Simulation summary

L12 NbRu3 (Pm-3m), Mn substituting for Nb, 1 in 8 by r2SCAN+rVV10 -> near-Fermi-level density of states (DOS, window half-width ≈ 0.4 eV) 1.037 states/eV per atom, spin polarisation near the Fermi level 0.95 %, highest spin magnetic moment among all atomic sites 3.172 μB
ZrPd2Si2 (I4/mmm) by HISS -> near-Fermi-level density of states (DOS, window half-width ≈ 0.4 eV) 0.362 states/eV per atom
Ni2CuAl5 (R3m), neutral Al vacancy (V_{Al}) (site 2 of 5), 32-atom host supercell by r²SCAN -> near-Fermi-level density of states (DOS, window half-width ≈ 0.4 eV) 0.465 states/eV per atom
TiPt2Al (P4/mmm), neutral Ti vacancy (V_{Ti}), 32-atom host supercell by r²SCAN -> near-Fermi-level density of states (DOS, window half-width ≈ 0.4 eV) 0.664 states/eV per atom
Ti3W5 (C2/m), neutral W vacancy (V_{W}) (next to 2 Ti and 12 W), 24-atom host supercell by r2SCAN+SOC -> near-Fermi-level density of states (DOS, window half-width ≈ 0.4 eV) 1.054 states/eV per atom
Sc5GeS5 (C2/m), Cl atom occupying a S lattice site (Cl_{S}) (site 2 of 3), on 1 of 20 sublattice sites by r2SCAN+SOC -> near-Fermi-level density of states (DOS, window half-width ≈ 0.4 eV) 0.250 states/eV per atom
NbMn4P2(001) (P42/mnm), 3.6 Å thick film by PBEsol -> near-Fermi-level density of states (DOS, window half-width ≈ 0.4 eV) 1.244 states/eV per atom
MgYAg (P-62m) by PBEsol -> near-Fermi-level density of states (DOS, window half-width ≈ 0.4 eV) 0.852 states/eV per atom